First-principles data

[r2SCAN] Sc4Fe7Ge6 (space group Im-3m): formation energy per atom = -0.3 eV/atom
[r2SCAN] Ta3Nb4Co6 (space group R-3m): formation energy per atom = -0.1 eV/atom
[r2SCAN+U] Sr3Fe2RuO9 (space group P4/mmm): formation energy per atom = -2.2 eV/atom
[r2SCAN+rVV10] CsYCdBr6 (space group P312): formation energy per atom = -1.7 eV/atom
[r2SCAN+rVV10] Ba7PdBi2O2 (space group I4/mmm): formation energy per atom = -1.5 eV/atom
[r2SCAN] Ti4Mo2Ge3C3 (space group C2/c): formation energy per atom = -0.7 eV/atom
[r2SCAN+rVV10] KCr5Te8 (space group C2/m): formation energy per atom = -0.6 eV/atom
[r2SCAN+rVV10] Rb2TmBiS4 (space group P2/m): formation energy per atom = -1.6 eV/atom
[r2SCAN] FrBi(SeO4)2 (space group R-3): formation energy per atom = -1.1 eV/atom
[r2SCAN+rVV10] C9H6AuClN3PS3 (space group P-1): formation energy per atom = 0.1 eV/atom
[r2SCAN+rVV10] Rb3ScCl6 (space group Fm-3m): formation energy per atom = -2.4 eV/atom
[r2SCAN+rVV10] CsNaPtAs2 (space group Cmcm): formation energy per atom = -0.6 eV/atom
[r2SCAN] Sr3Fe2Cu2As4 (space group P2/c): formation energy per atom = -0.8 eV/atom
[r2SCAN] CaLaRu2Si4 (space group Pm): formation energy per atom = -0.8 eV/atom
[r2SCAN+U+rVV10] LiTl2TiCl6 (space group C2/m): formation energy per atom = -1.7 eV/atom
[r2SCAN] RbTiF5 (space group Imma): formation energy per atom = -3.6 eV/atom
[r2SCAN] Mg12AuIn3 (space group P4/mmm): formation energy per atom = -0.2 eV/atom
[r2SCAN+rVV10] Rb3FeSe4 (space group C2): formation energy per atom = -1.0 eV/atom
[r2SCAN] CoPtZnAl (space group F-43m): formation energy per atom = -0.6 eV/atom
[r2SCAN] MgScGaO4 (space group Imma): formation energy per atom = -3.0 eV/atom
[r2SCAN+U] Tl4U3PuO12 (space group C2/m): formation energy per atom = -2.7 eV/atom
[r2SCAN+U] FeTiMoO6 (space group P42nm): formation energy per atom = -2.3 eV/atom
[r2SCAN] YAuAl4Si2 (space group R-3m): formation energy per atom = -0.5 eV/atom
[r2SCAN] NiPd2Pt5 (space group I4/mmm): formation energy per atom = -0.1 eV/atom